Calculated properties

## Na5NbO5 (C2/c)
r²SCAN results
r2SCAN band gap without spin-orbit coupling: 3.14 eV

## Be<sub>2</sub>AgNaF<sub>6</sub> (C2/c)
r²SCAN results
r2SCAN band gap without spin-orbit coupling: 3.73 eV

## CdBaOS (P6<sub>3</sub>mc)
r²SCAN results
r2SCAN band gap without spin-orbit coupling: 2.40 eV

## NaBaInS3 (Cmcm)
r²SCAN results
r2SCAN band gap without spin-orbit coupling: 2.06 eV